Computed values

According to transition-state theory on r2SCAN+rVV10, the etch step (*Si)(*SiF)2SiF + H2O(g) + H2O(g) → (*Si)(*SiF)2Si(OH) + HF(g) + H2O(g) (H2O replacing F, with a second H2O as the proton's relay) on Si(110) surface with each topmost Si atom bonded to one F atom (simulation box with 1.25 nm² in-plane area) (remark: this method missed its lab check on barriers; a higher saddle may lie on the way; the products lie above the transition state) has a common logarithm of the rate coefficient in s⁻¹ for crossing the barrier from the adsorbed state at 25 °C of -2.0, a common logarithm of the rate coefficient in s⁻¹ for crossing the barrier from the adsorbed state at 250 °C of 3.9 and a common logarithm of the rate coefficient in s⁻¹ for crossing the barrier from the adsorbed state at 600 °C of 7.0.